First-principles data

amorphous SiO2 with 4.1 OH per nm², tetrakis(dimethylamido)zirconium adsorbed on a full inhibitor layer of acetic acid (bound by AcOH + OH* → C2H3O2* + H2O; 3.4 per nm²), less one molecule per cell,, 1.45 nm² cell, gas at 10 Pa by transition-state theory on HSE06-D3(BJ)//r²SCAN+rVV10 (remark: not checked against measurements; one patch of a glass that a learned potential made; the slab has a lower form; with estimated vibrations) → log10 of the equilibrium site occupancy (fraction of sites) by the intact molecule at 250 °C, neglecting reactions -10.4
gaseous SiH3SiH, name: silylsilylene by ωB97M-V without VV10//ωB97X-D3(BJ) → dipole moment μ 0.31 D
InGaZnO4 with an amorphous structure, In atom (bonded to 5 O; 3.99 Å from the defect) at an O vacancy (charge 0; the missing O was bonded to 2 In and 2 Zn; nearest metals In at 1.7 Å, Zn at 1.8 Å, In at 2.4 Å, Ga at 3.0 Å and Zn at 3.5 Å) by HSE06 on r²SCAN geometries (remark: such values missed their lab check, which had only other elements; a learned potential made the glass; includes a lasting rearrangement of the glass) → nuclear quadrupole interaction constant C_Q(¹¹⁵In) -299 MHz
(Mg, Si)-codoped w-GaN with Mg on 16.7% and Si on 16.7% of cation sites, stress-free, one quasi-random Ga32Mg8Si8N48 cell, single domain by DFT (LDA) (remark: not checked against measurements) → e33 0.97 C m⁻², e31 -0.49 C m⁻², e15 -0.33 C m⁻², effective piezoelectric stress coefficient e31,f of a clamped film -0.76 C m⁻²
ferroelectric Pca2_1 Hf0.5Zr0.5O2(001) film sandwiched between Ti-terminated TiB2(0001) electrodes under short-circuit conditions, 8 cation planes thick, ordered alloy, AlB2-type TiB2 strained to fit the film, abrupt single-domain model, polarization counted from cubic fluorite by PBEsol on r²SCAN+rVV10 geometries (remark: not checked against measurements; a band edge is near the Fermi level in r2SCAN+rVV10, so carriers may spill into the film) → out-of-plane electric field in the film (negative when opposite to the polarization) -2.6 MV/cm
gas-phase reaction BCl2(NEt2) → BHCl2 + EtN=CHMe by ωB97M(2)//PBE0-D3(BJ) (remark: not checked against measurements) → reaction enthalpy change, ΔH_rxn (298 K) 214.1 kJ mol⁻¹
bare, unpassivated (110) NiAl, Si atom (in H7NSi3; bonded to 2 H and N, and to Ni of the surface) of reacted trisilylamine (split into H7NSi3 (on Al and Ni) and 2 × H (on Ni)), coverage 1.08 per nm² by PBEsol ΔSCF on r²SCAN+rVV10 geometries (remark: not checked against measurements; other products may be lower) → Si 2p3/2 XPS chemical shift vs. Si bonded to 3 H and N in the free SiH3(NSi2H6) molecule, corrected by adding the work function of the surface without the adsorbate -2.00 eV
stack of MoSe2, MoSe2 and WSe2 (bottom to top) in AbA BcB CbC stacking, sites lettered from the bottom, anions in capitals, strained to a common lattice by HSE06 on r²SCAN+rVV10 geometries (remark: not checked against measurements) → Γ-point valence band edge referenced to the upper vacuum level -5.420 eV, proportion of the valence-band-edge state localised in layer 1 from the bottom 11 %, proportion of the valence-band-edge state localised in layer 2 from the bottom 52 %, proportion of the valence-band-edge state localised in layer 3 from the bottom 37 %, conduction band edge at K with respect to the vacuum level above the slab -3.826 eV, contribution of layer 1 from the bottom to the conduction band minimum 100 %